First-principles data

Formula  Space group  Method  Result
monoclinic Mg$_{2}$ScCl$_{7}$  C2/m  PET-MAD corrected by r²SCAN+rVV10  specific enthalpy of fusion 313 kJ/kg
orthorhombic KMgCl$_{3}$  -  PET-MAD corrected by r²SCAN+rVV10  specific enthalpy of fusion 280 kJ/kg
cubic RbMgF$_{3}$  -  PET-MAD corrected by r²SCAN  specific enthalpy of fusion 466 kJ/kg; magnitude of the volume change on melting 38.9 %